Computed values

PBEsol ΔSCF on r2SCAN+rVV10 geometries run on α-cristobalite SiO2(101) with 4.9 single silanols per nm², N atom (in a molecule with no bond to the surface; bonded to 3 C; accepting an H bond from O) of intact adsorbed NEt3, coverage 0.61 per nm² (remark: not checked against measurements) finished: core-level N 1s binding-energy shift (relative to N bonded to 3 C in gaseous NEt3) = 0.97 eV